Calculations on W2SSe3 [P3m1] with rSCAN yield a calculated Eg (direct) of 1.399 eV.

Calculations on ZnSnO2 [P4mm, tetragonal] (P = 1.5 GPa) with HSE06@PBE yield a calculated Eg (direct) of 2.322 eV.

With PBEsol, we obtain for a 2D slab of WMoSe4 a calculated Eg (direct) of 1.453 eV.

With PBE0@PBE, we obtain for Ge2STe [Cm] a calculated Eg (direct) of 1.185 eV.

With HSE03, we obtain for wurtzite magnesium telluride a calculated Eg (direct) of 3.080 eV. As measured, it has a band gap of 3.49 eV (β, wurtzite, direct).

Calculations on SnSi4C5 [R3m] (-1.2% biaxial strain in the (10-10) plane) with GFN1-xTB (tight binding) yield a calculated Eg (direct) of 2.687 eV.

With HSE06@PBE, we obtain for Ga2PAs [P3m1] (+3% biaxial strain in the (0001) plane) a calculated Eg (direct) of 1.236 eV. As measured, GaP0.5As0.5 (alloy, F-43m) has a smallest direct gap of 2.04 eV (polycrystal, 1e+17 carriers per cm³, 300 K, electroreflectance).

Calculations on tetragonal stannous fluoride (+4.5% strain applied along the [001] axis) with LDA yield a calculated Eg (direct) of 3.680 eV.

With WC, we obtain for Cd2SiGeAs4 [I-4, tetragonal] (remark: doubtful: the gap is so narrow that the bands may be crossed or inverted) a calculated Eg (direct) of 0.056 eV.

With rVV10, we obtain for hexagonal GST124 [R-3m, rhombohedral] a calculated Eg (direct) of 0.285 eV.

Calculations on Zr3Si3N8 [P-6] (on the lattice of Ge3Si3N8) with HSE06@PBE (remark: doubtful: a control may not isolate what it is meant to, or may not be quite as described) yield a calculated Eg (direct) of 2.115 eV.

With rVV10, we obtain for GeBi2Te4 [R-3m, rhombohedral] ((0001)-plane biaxial strain: -1%) a calculated Eg (direct) of 0.564 eV. When unstrained GeBi2Te4 (trigonal, R-3m) is measured, the band gap is 0.19 eV.